At the r2SCAN+rVV10 level, the etch step *W + *OH + HCl(g) → *W-Cl + H2O(g) (HCl turning OH into H2O; once the site has reacted with 1 HCl) on pristine monoclinic WO$_3$(001) (1.08 nm² cell) shows a length of the new W-Cl bond in the product of 2.38 Å.